Computed values

| Crystal | Symmetry | Method | Remark | Result |
|---|---|---|---|---|
| K₂Sm₂NpSe₆ | C2/m, No. 12 | r2SCAN+rVV10 | - | E_form -1.91 eV atom⁻¹ |
| Ba4SrIn2 | R-3m | r²SCAN | - | E_form -0.35 eV atom⁻¹ |
| Zr₂Te₃ | P2₁/m, No. 11 | r2SCAN+rVV10 | - | calculated energy band gap 0.00 eV |
| FeV2O4 | C2/c | HSE | - | calculated energy band gap 2.22 eV |
| La₂IrIn | Cmcm, No. 63 | r²SCAN | - | unscreened plasma frequency 3.23 eV; rms Fermi velocity ⟨v_F²⟩^(1/2) 4.50 ×10⁵ m/s; bulk resistivity × electron mean free path 24.2 ×10⁻¹⁶ Ω m²; minimum plasma frequency 2.11 eV; ħω_p (max) 3.81 eV; resistivity × MFP along the best axis 19.9 ×10⁻¹⁶ Ω m² |
| SrMg₂Si | P4/nmm, No. 129 | r²SCAN | - | unscreened plasma frequency 2.97 eV; rms Fermi velocity ⟨v_F²⟩^(1/2) 7.79 ×10⁵ m/s; bulk resistivity × electron mean free path 44.0 ×10⁻¹⁶ Ω m²; minimum plasma frequency 0.84 eV; ħω_p (max) 3.59 eV; resistivity × MFP along the best axis 30.1 ×10⁻¹⁶ Ω m² |
| Hf3ZrCo8 | R3m | r²SCAN | - | E_form -0.26 eV atom⁻¹ |
| Heusler Co₂FeGa | - | r²SCAN | - | ε_2 at 3 eV excluding the intraband (Drude) term 15; ε_2 at 5 eV excluding the intraband (Drude) term 6.2 |
| Li2GeTeO6 | R3 | r²SCAN | - | NN Ge–O separation 1.88 Å; NN Te–O separation 1.92 Å; NN Li–O separation 2.01 Å |
| K₂TlFeF₆ | P2₁/c, No. 14 | r2SCAN+U | - | main component V_zz of the EFG tensor at K -1.40 ×10²¹ V/m²; EFG asymmetry parameter η at the K site 0.95; magnitude of the K quadrupole coupling constant 2.04 MHz; maximum potassium nuclear quadrupole resonance (NQR) frequency 1.16 MHz; main component V_zz of the EFG tensor at Tl -5.50 ×10²¹ V/m²; EFG asymmetry parameter η at the Tl site 0.64 |
| ordered BaSn₁.₅Ge₀.₅ | Pmm2, No. 25 | r²SCAN | - | ε_2 at 0.5 eV excluding the intraband (Drude) term 28; ε_2 at 0.75 eV excluding the intraband (Drude) term 42; ε_2 at 1 eV excluding the intraband (Drude) term 25; ε_2 at 1.25 eV excluding the intraband (Drude) term 14; ε_2 at 1.5 eV excluding the intraband (Drude) term 12; ε_2 at 2 eV excluding the intraband (Drude) term 13 |
| FeNi₁₂Rh₅ | Cmmm, No. 65 | r²SCAN | - | mean Bader charge on iron atoms 0.63 e; mean Bader charge on nickel atoms 0.05 e; mean Bader charge on rhodium atoms -0.25 e |
| W₇Mo₅ | C2/m, No. 12 | r²SCAN | - | mean Bader charge on tungsten atoms -0.06 e; mean Bader charge on molybdenum atoms 0.08 e |
| Sm₄NBr₂Cl₃ | C2/m, No. 12 | HSE | 4f levels left out | calculated energy band gap 0.00 eV |
| C4H8ClN5 | P-1 | r2SCAN+rVV10 | - | NN H–N separation 1.02 Å; NN C–H separation 1.09 Å; NN C–N separation 1.31 Å; NN H–Cl separation 2.08 Å |
| Mn₂FeB₂ | Cmmm, No. 65 | r²SCAN | - | number of electrons in occupied 3d states per Mn atom 5.8; E_F-referenced center of mass of the occupied Mn 3d partial DOS -2.36 eV; number of electrons in occupied 3d states per Fe atom 6.7; E_F-referenced center of mass of the occupied Fe 3d partial DOS -2.48 eV; number of electrons in occupied 2p states per B atom 2.7; E_F-referenced center of mass of the occupied B 2p partial DOS -5.26 eV |